Computed values

compound & case & theory & remark & log₁₀(r(oxidised TiN)/r(SiO2)), T = 150 °C & log₁₀(r(oxidised TiN)/r(SiO2)), T = 250 °C & log₁₀(r(oxidised TiN)/r(SiO2)), T = 350 °C \\
\hline
TiN(111), with a full layer of O in the places of the next N, and H on one O in three versus amorphous SiO2 with 4.1 OH per nm² & initial uptake of HfCl4 after the inhibitor butylphosphonic acid (100 Pa; a layer with a one-molecule gap in each cell wherever it stays), precursor at 10 Pa & transition-state theory on rev-vdW-DF2//r2SCAN+rVV10 (no better than guessing on published processes) & this method missed its lab check on sticking probabilities; first steps on ideal surfaces, not a film's selectivity; one patch of a glass that a learned potential made; the slab has a lower form; this approach missed its lab check on selectivity; uptake on SiO2 may be too high; uptake on oxidised TiN is rough & 0.0 & 0.0 & 0.0 \\